| compound | symmetry | theory | result |
|---|---|---|---|
| AlCr3C | Pm-3m | DFT (r2SCAN) | mean Bader charge (Cr) 0.53 e; mean Bader charge (Al) 0.33 e; mean Bader charge (C) -1.91 e |
| Mn2WTi | P4/mmm | DFT (r2SCAN) | states at the Fermi level 0.23 per eV per atom |
| RbLi3Cd4F12 | Im-3 | hybrid DFT (HSE06) | computed least direct gap 5.72 eV; computed band gap with spin-orbit coupling 5.62 eV |
| Sr2TaNbO6 | Fm-3m | hybrid DFT (HSE06) | computed band gap 0.00 eV |
| NaVWO6 | Cm | DFT (r2SCAN) | electrons per atom (filled shells, V 3d) 2.9; band centre from the valence band top (filled shells, V 3d) -2.78 eV; electrons per atom (filled shells, W 5d) 3.1; band centre from the valence band top (filled shells, W 5d) -3.93 eV; electrons per atom (filled shells, O 2p) 4.8; band centre from the valence band top (filled shells, O 2p) -2.12 eV |
| GaIrFe14 | Cmmm | DFT (r2SCAN) | electrons per atom (filled shells, Fe 3d) 6.7; band centre from the Fermi level (filled shells, Fe 3d) -2.50 eV; electrons per atom (filled shells, Ir 5d) 8.1; band centre from the Fermi level (filled shells, Ir 5d) -3.53 eV; electrons per atom (filled shells, Ga 4s) 1.3; band centre from the Fermi level (filled shells, Ga 4s) -7.80 eV |
| K2GeSe4 | P2_1/c | r2SCAN+rVV10 shifted to the HSE06 gap | refractive index at 589 nm (at 15° from a) 2.31; refractive index at 589 nm (at 30° from c) 2.51; refractive index at 589 nm (along b) 2.52 |
| Y2PIBr | P3m1 | r2SCAN+rVV10 | computed band gap 0.00 eV |
| C15H10Cl3NO2 | P-1 | r2SCAN+rVV10 | nearest neighbours (H–N) 1.02 Å; nearest neighbours (C–H) 1.08 Å; nearest neighbours (C–O) 1.22 Å; nearest neighbours (C–N) 1.36 Å; nearest neighbours (C–C) 1.38 Å; nearest neighbours (C–Cl) 1.74 Å |
| ScRb2IO6 | R-3m | DFT (r2SCAN) | energy above hull 15 meV/atom; cohesive energy 4.16 eV/atom; density 4.94 g/cm³; formation energy with spin-orbit coupling -1.765 eV/atom |
| Ti2MoFe5B2 | P4/mbm | DFT (r2SCAN) | volume 10.7 Å³ per atom |
| Mg3KRb4F12 | Im-3m | DFT (r2SCAN) | magnetisation 0.038 T; spin polarisation at Fermi level -99 % |
| Sc2RhSi | Amm2 | DFT (r2SCAN) | nearest neighbours (Rh–Si) 2.57 Å; nearest neighbours (Sc–Rh) 2.79 Å; nearest neighbours (Sc–Si) 2.79 Å |
| CuAcIO6 | C2 | DFT (r2SCAN) | volume 14.2 Å³ per atom |
| PdSe2Br6 | P-1 | r2SCAN+rVV10 | hole mass (at 22° from a) 0.84 m_e; hole mass (at 7° from [110]) 3.4 m_e; hole mass (at 2° from the normal to the ab plane) 23 m_e |
| Sr2PdPt3Bi4 | P-4m2 | r2SCAN+rVV10 | mean Bader basin volume (Sr) 20.4 Å³; mean Bader basin volume (Pd) 22.9 Å³; mean Bader basin volume (Pt) 27.8 Å³; mean Bader basin volume (Bi) 26.4 Å³ |